- HgGeSe (space group P3m1, No. 156), Cd-for-Hg substitution (CdHg), 1 in 9: DFT-HSE06 (remark: doubtful: it includes the strain energy of another functional's geometry) substitutional energy 0.09 eV
- Hf2Pd (space group Fd-3m, No. 227), neutral Pd-on-Hf antisite defect (PdHf) (14-fold site), 24-atom cell, Hf-rich: DFT-r2SCAN ΔEf 0.99 eV